Calculated properties

## As dangling bond (backed by one As, one Ga and one In) with S in place of the As near the interface of Al2O3 on As-terminated In0.5Ga0.5As(001), in the In₀.₅Ga₀.₅As, 0.9 Å away from interface 1 with Al₂O₃, top (001) face, arsenic termination
HSE results
remark: one site in one model; one charge is only metastable; this method missed its lab check
0/-1 trap level above the In₀.₅Ga₀.₅As valence band edge: 0.78 eV